crystal	symmetry	system	functional	remark	result
amorphous In-Ga-Zn oxide (In:Ga:Zn = 3:1:1)	-	O atom (bonded to 2 In and 1 Zn; 3.83 Å from the defect) at an O vacancy holding one H (charge +1; as H on metal; the missing O was bonded to 3 In and 1 Zn; nearest metals In at 2.1 Å, In at 2.2 Å, Zn at 2.6 Å, In at 2.7 Å and Zn at 2.9 Å)	r2SCAN	not checked against measurements; a learned potential made the glass; without the cell's charged background, about 0.2 eV higher per unit of positive charge; with the core hole its sign may differ	O 1s binding energy shift without final-state effects, relative to the O average in the defect-free film 0.52 eV; ΔEB(O 1s, initial state) with respect to the same site in the defect-free cell 0.20 eV
V2N (divanadium nitride)	P-31m, trigonal	Os_i defect	r2SCAN	-	Bader charge on Os -1.74 e; Os site moment, m(Os) 0 μ_B; relaxation volume ΔV_rel 19.6 Å3; nearest Os–V separation 2.17 angstrom
bare Al(111)	-	ordered monolayer of the phosphonic acid C11H25O3P (R-PO(OH)2 → RPO3H* + ½ H2, R = undecyl), 3.63 molecules per nm², 1 per cell	optB88-vdW on rev-vdW-DF2 geometries	this kind of calculation missed its lab check; such changes were mostly too negative; noisy by about 0.05 eV; a thicker slab binds a little more weakly	WF shift vs. uncoated substrate -1.52 eV
reaction Al(CH3CH(CH2)CH3)3* + ZrCp2Cl2* → Al(CH3CH(CH2)CH3)3Cl* + ZrCp2Cl* on Al-terminated D023-ZrAl3(110)	-	-	harmonic transition-state theory on r2SCAN+rVV10//rev-vdW-DF2	the same calculation in rev-vdW-DF2 missed its lab check on barriers; a reactant or product has no intact minimum	log10 of the site-normalized backward rate constant in s⁻¹ at unit coverages, 300 °C -5.4
a 6-layer stack of WSe2 in AbA BcB AbA CaC AbA BcB stacking	-	sites lettered from the bottom, anions in capitals	optB86b-vdW	not checked against measurements; sensitive to the choice of valence shells	interlayer gap d between layers 1 and 2 from the bottom, measured between facing atomic planes 3.196 angstrom; interlayer gap d between layers 2 and 3 from the bottom, measured between facing atomic planes 3.196 angstrom; interlayer gap d between layers 3 and 4 from the bottom, measured between facing atomic planes 3.198 angstrom; interlayer gap d between layers 4 and 5 from the bottom, measured between facing atomic planes 3.197 angstrom; interlayer gap d between layers 5 and 6 from the bottom, measured between facing atomic planes 3.197 angstrom
rutile tin(IV) oxide	-	Rh_Sn defect, charge +1, spin 1, about D2h symmetry, nucleus: O with 1 Rh at 1.96 Å and 2 Sn at 2.10 to 2.13 Å, 1.96 Å from the atom with the most spin, mean of 4 alike	r2SCAN on HSE06 geometries	in a test radical the isotropic part was over 25% off the all-electron value	¹⁷O hyperfine coupling (Axx + Ayy + Azz)/3 -8.36 MHz; axial component of the ¹⁷O hyperfine tensor, (A∥ − A_iso)/2 -11.3 MHz
amorphous In-Ga-Zn-O (In:Ga:Zn = 5:1:3)	-	Zn atom (bonded to 4 O; 3.11 Å from the defect) at interstitial H (charge -1; as a hydroxyl; nearest metals Zn at 2.5 Å, Zn at 2.8 Å, In at 2.8 Å, In at 2.8 Å and Zn at 2.8 Å)	LAK on r2SCAN geometries	such values missed their lab check; a learned potential made the glass; it may ionize in a larger cell; metals trap two of the electrons, and in HSE06 such forms are almost never as stable as charge +1; includes a lasting rearrangement of the glass; the sign means little, as η is near 1	⁶⁷Zn NMR quadrupolar coupling parameter C_Q -17.8 MHz
product complex of the gas-phase ligand exchange Sc(Me-amd)Cp2 + AlCl3 → ScCp2Cl + Al(Me-amd)Cl2	-	singlet; Me-amd: N,N'-dimethylacetamidinate	ωB97X-D3(BJ)	-	Al-N internuclear distance for the bond formed in going from reactants to products 1.92 angstrom; bond order (Mayer) of the Al–N bond formed on going from reactants to products 1.39
monoclinic P21/c ZrO2 co-doped with Ca (6.25%) and Nb (12.5%) on the cation sublattice	-	stress-free, one quasi-random Zr26Nb4Ca2O64 cell	PBEsol	not checked against measurements	ΔE relative to the polar Pca2_1 phase -64.2 meV per formula unit
Mo_Ni substitutional defect at the (101) twin boundary of MnP-type NiSi	-	1.98 solute atoms per nm²	r2SCAN	a lower structure may exist; the solute changed the boundary's structure	shortest Mo-Si contact 2.37 angstrom; shortest Mo-Ni contact 2.79 angstrom; Bader charge of the Mo solute 0.44 e; increase in normal expansion over the pure, solute-free grain boundary 0.16 angstrom
the gas-phase protolysis HfF4 + CH3SH → Hf(CH3S)F3 + HF	-	-	PW6B95-D3(BJ)//ωB97X-D3(BJ)	the same calculation in ωB97M-V missed its lab check on transition metals' reaction enthalpies	ΔrH(298 K) 91.5 kJ mol⁻¹
amorphous phase of ZrSiO4	-	one Kr atom	r2SCAN on r2SCAN+rVV10 geometries	not checked against measurements; a learned potential made the glass	solution energy E_sol at the lowest-energy site (gas-phase reference, negative = bound, median over 5 simulation cells) 0.87 eV
InGaZnO4 (indium gallium zinc oxide)	P2/m, monoclinic	(Li_Zn–Li_Zn) defect complex, Ga and Zn ordered in rows, charge -1, spin 1/2, about Cs symmetry, nucleus: In with 6 O at 2.14 to 2.26 Å, 3.06 Å from the atom with the most spin	r2SCAN on HSE06 geometries	-	¹¹⁵In nuclear quadrupole coupling constant 210 MHz; Voronoi spin population of the atom -0.003 electrons
Ge (germanium)	Fd-3m, cubic	Pd on Ge's site at the 30° Shockley partial, Burgers vector 1/6⟨112⟩, line along ⟨110⟩, glide plane (111), core structure: glide set, with its core atoms paired along the line, one defect per 16.1 Å of line	r2SCAN	this method missed its lab check in Si	dislocation binding energy for a Fermi level 0.09 eV above the valence band maximum, positive if attractive 1.02 eV; dislocation binding energy for a Fermi level 0.23 eV above the valence band maximum, positive if attractive 1.07 eV
Ta substituting for Al at the coincidence interface of NiAl(110) with Ru(0001)	-	one solute atom per 0.93 nm², matched at 8:15 surface cells, rotated by 30°, Ru strained by -0.2% and -2.2%	RPBE	the same calculation in r2SCAN missed its lab check; an idealized interface, with no sites tried inside the Ru; the conductor would break within itself first	ΔW_sep per solute atom (Rice-Wang), solute on the Ru fracture surface, negative for embrittlement 1.98 eV
amorphous In-Ga-Zn oxide (In:Ga:Zn = 2:3:1)	-	O atom (bonded to 1 In and 2 Ga; 2.59 Å from the defect) at an O vacancy holding two H (charge +2; as one H on metal and a hydroxyl; the missing O was bonded to 1 In and 2 Ga; nearest metals Ga at 1.8 Å, In at 2.2 Å, Ga at 2.5 Å, Ga at 3.4 Å and Ga at 3.8 Å)	HSE06 on r2SCAN geometries	such values missed their lab check; a learned potential made the glass	C_Q(¹⁷O) 4.41 MHz
hydroxylated α-cristobalite SiO2(101) (single silanols, 4.9 OH/nm²)	-	band of the Si-O stretch of OH bonded to Si (mixed with the torsion of OH bonded to Si; 2 modes per cell) at the reacting site after the step O-H* + Hf(NEtMe)4 → O-Hf(NEtMe)3* + HNEtMe, 1.6 nm² cell	r2SCAN+rVV10	such values missed their lab check in r2SCAN+rVV10; the product may have lower forms	harmonic wavenumber of the lowest mode in the band 975 cm-1; ν̃_harm of the band's highest-wavenumber component 980 cm-1
MgO (magnesium monoxide)	-	Na_Mg defect, charge 0, spin 1/2, about Cs symmetry, nucleus: O with 6 Mg at 2.08 to 2.12 Å, 2.92 Å from the atom with the most spin	DD-PBE0 on HSE06 geometries	HSE06, which gave the structure, may spread the hole too far; its structure isn't quite that of the measured centre	¹⁷O hyperfine coupling (Axx + Ayy + Azz)/3 -1.29 MHz; axial component of the ¹⁷O hyperfine tensor, (A∥ − A_iso)/2 -4.26 MHz; electric quadrupole interaction constant eQV_zz/h of O-17 -0.58 MHz; Voronoi spin population of the atom 0.023 electrons
single Sb adatom at a triangular-microfacet step edge (B step) on the (111) face of Rh	-	-	RPBE	-	ΔE(terrace → step foot) -0.575 eV
the gas-phase oxidative addition CoCl2 + N2H4 → Co(NH2)2Cl2	-	-	CCSD(T)//ωB97X-D3(BJ)	the same calculation in ωB97M-V missed its lab check on transition metals' reaction enthalpies; a large T1 diagnostic; a ground state's spin is unsure	ΔrH(298 K) 40.3 kJ mol⁻¹
HCl-modified α-MoO3(010) (10.8 molecules/nm² adsorbed on the bare surface)	-	1.29 nm² cell	r2SCAN+rVV10	a rebuilt layer, which a real surface needn't reach; the slab may be too thin	mean Bader charge before modification of surface O bonded to 1 H of the added atoms -1.13 e; average Bader charge on surface O atoms with 1 added H, after surface modification -1.20 e; mean O–Mo back-bond length before modification, for back bonds that stay intact, surface O bonded to 1 of the added H 1.939 angstrom; mean O–Mo back-bond length after modification, intact back bonds of surface O bonded to 1 added H 1.942 angstrom
amorphous Al2O3/amorphous InGa3Zn2O8 heterostructure	-	In atom (bonded to 7 O at 2.19 to 2.47 Å; bonded to the added O; 5.4 Å into the amorphous InGa3Zn2O8 from the other interface) at interstitial O (charge -2; 6.5 Å into the amorphous InGa3Zn2O8 from the interface) in a stack	r2SCAN ΔSCF on HSE06 geometries	atoms' shifts narrowly missed their lab check; one small model of the interface; includes a wider rearrangement of the stack; atoms move off their sites	In 3d chemical shift relative to the same atom in the absence of the defect -0.42 eV
B2H6 adsorbed on monolayer WS2 (freestanding)	-	coverage 0.72 per nm², intact	ωB97M-V//r2SCAN+rVV10	not checked against measurements	E_ads (negative for stable adsorption) -0.27 eV
freestanding (001)-oriented ZrO2 thin film 6 cation layers thick, cut from the ferroelectric orthorhombic Pca2_1 phase	-	polar axis c, 1×2 cell, with 2 × (OH⁻ added on the positive face and H⁺ added on the negative face), doped with 1 N for O and 1 F for O per 53 Å² cell, dopants in the outermost cation layer at the polarization's negative face	r2SCAN on r2SCAN+rVV10 geometries	not checked against measurements; sensitive to the arrangement of H	doping-induced change in the vacuum level difference (positive polar surface minus negative polar surface) -0.75 eV